Calculated properties

crystal & case & functional & zero-point correction to the joint adsorption energy of both molecules before they react [eV] & ZPVE correction to ΔE_rxn (separated products relative to separated reactants) [eV] \\
\hline
hydroxylated monoclinic HfO2(001), with 7.6 bridging OH per nm² & etch step *Hf + *OH + HF(g) + HF(g) → *Hf-F + HF(g) + H2O(g) (HF turning OH into H2O, with a second HF as the proton's relay), 1.06 nm² cell & r²SCAN+rVV10 & 0.15 & 0.00 \\